Al1 N2 Ti1 [I41/amd], B bound to the N vacancy, B next to 3 Ti and 3 Al
functional: r2SCAN
minimum B-Ti distance: 2.06 Å
minimum B-Al distance: 2.07 Å
B–vacancy distance (vacancy on the nearest ideal N site): 0.08 Å